[BEEF-vdW] Ni2Se3S (Cm, no. 8) (remark: doubtful: it includes the strain energy of another functional's geometry): energy relative to the C2/m order with 42% unlike pairs = -0.969 meV/atom
[HSE06] Pb3SnS4 (C2/c, no. 15): energy relative to the C2/m order with 42% unlike pairs = -0.053 meV/atom